Computed values

When CdTe (uniaxial strain ∥ [001]: +3.6%) is calculated with AM05, the lowest optical phonon at the zone centre (negative if imaginary) is 134.2 cm⁻¹. We ran PBE on CaFe$_2$S$_4$ (#74) (at the lattice parameters of CaFe$_2$Se$_4$) and found that its net moment is 0.0 μB per atom.